Calculated properties

Crystal, Symmetry, System, Theory, Result
AlIn3As4, P-4m2, -, DFT-r2SCAN, "lowest optical phonon frequency at Γ (imaginary shown as negative) 50.07 1/cm; average lattice thermal conductivity at room temperature 17.17 W/(m K); lattice thermal conductivity κ⊥ (normal to c) at room temperature 18.91 W/(m K); c-axis lattice thermal conductivity at room temperature 13.67 W/(m K); isotopically pure lattice thermal conductivity κ_pure at room temperature, averaged over x, y and z 17.19 W/(m K)"
AlCd2AgTe4, I-42m, (001) in-plane biaxial strain of +3%, DFT-HSE06, lowest optical phonon frequency at Γ (imaginary shown as negative) 35.77 1/cm
Sn5Si3, P-43m, -, DFT-r2SCAN, lowest optical phonon frequency at Γ (imaginary shown as negative) 56.23 1/cm
KLiPdCl6, P312, -, r²SCAN+D3(BJ), lowest optical phonon frequency at Γ (imaginary shown as negative) 45.68 1/cm; average electronic part of the relative permittivity 3.423; polarization-averaged long-wavelength refractive index 1.850
Ta2Nb2Pt, Cm, +3.6% uniaxial strain along [010], SevenNet-l3i5 (machine-learned potential), lowest optical phonon frequency at Γ (imaginary shown as negative) 85.16 1/cm
GaCo4Lu, F-43m, -, DFT-PBEsol, lowest optical phonon frequency at Γ (imaginary shown as negative) 115.2 1/cm
LiNaSO4, I-4, -, DFT-HSE06, lowest optical phonon frequency at Γ (imaginary shown as negative) 112.8 1/cm
CuAu2PS4, I-4, -, r²SCAN+D3(BJ), lowest optical phonon frequency at Γ (imaginary shown as negative) -32.99 1/cm